DFT results

Within r²SCAN, Sn substituting for Al (site 1 of 2) in TiNbAl2 (space group I-4m2, no. 119) (sublattice concentration 1/18) is found to have a density of states within about 0.4 eV of the Fermi level of 0.620 states/eV per atom.
Within r2SCAN+SOC, the (001) surface of TaAl (space group I4_1/amd, no. 141) (film thickness 10.7 Å) is found to have a work function of 4.2 eV.
Au substituting for Fe in Sc2FeCo3 (space group R-3m, no. 166) (sublattice concentration 1/4) was studied in PBEsol+DMFT, where its largest lasting moment of a d shell in the paramagnet equals 1.172 μB and its largest instantaneous moment of a d shell equals 2.090 μB.
The neutral S self-interstitial in Pb4SnS4Se (space group Cm, no. 8) (30-site supercell) was studied in r²SCAN, where its largest shift of a host atom equals 1.020 Å.
The (110) surface of Sc2In2GaN5 (space group C2/m, no. 12) (film thickness 12.1 Å) was studied in r²SCAN, where its ionization energy equals 4.3 eV.
Within HSE, KNaHg2Br6 (space group R-3, no. 148) is found to have an energy of formation of -1.1 eV/atom.
Mo substituting for vanadium in D022 VPd3 (space group I4/mmm, no. 139) (sublattice concentration 1/8) was studied in r2SCAN+D3(BJ)-ATM, where its density of states within about 0.4 eV of the Fermi level equals 0.843 states/eV per atom, its spin polarisation near the Fermi level equals 36.07 % and its largest spin moment on one atom equals 1.644 μB.
Within GGA-PBEsol, Ti4CuSi4 (space group C2/m, no. 12) is found to have a bulk modulus of 157 GPa.
The (100) surface of Sc2CoAl4Ge2 (space group I4/mmm, no. 139) (film thickness 6.0 Å) was studied in GGA-PBEsol, where its density of states within about 0.2 eV of the Fermi level equals 0.569 states/eV per atom.
Within HSE, the (010) surface of TaNbMnB4 (space group Imm2) (8.0 Å film) is found to have a net moment of 0.4 μB/atom.
The (010) surface of Ta11Nb (space group Cmmm, no. 65) (film thickness 20.9 Å) was studied in HSEsol, where its calculated band gap equals 0.0 eV.
Within DFT-LDA, RbScTe2 (space group R-3m, no. 166) is found to have a mean electron mass of 0.63 m_e.
Nb2RuCo3 (space group P6_3/mmc, no. 194) was studied in PET-OMat-S (machine-learned potential), where its shear modulus (Hill average) equals 86.51 GPa, its Young's modulus (Hill average) equals 229.3 GPa, its elastic constant C11 equals 360.1 GPa, its elastic constant C12 equals 137.7 GPa, its elastic constant C13 equals 163.5 GPa and its elastic constant C33 equals 319.0 GPa.
Within HSE, CaZnTeO5 (space group C2/c, no. 15) is found to have a lattice constant a of 6.803 Å, a lattice constant b of 9.203 Å, a lattice constant c of 7.454 Å, a density of 4.950 g/cm³, a mean distance to the nearest neighbour of 1.968 Å and a β of the conventional cell of 115.8 °.
Within r²SCAN, a neutral Ge vacancy (3-fold site) in GeSe (space group Cm) (30-atom cell) is found to have a mean outward shift of the defect site's first shell of neighbours of 0.032 Å and a largest shift of a host atom of 0.875 Å.
CsRbAuP (space group P2_1/m, no. 11) was studied in r²SCAN, where its lattice constant a equals 6.379 Å, its lattice constant b equals 6.579 Å and its lattice constant c equals 6.740 Å.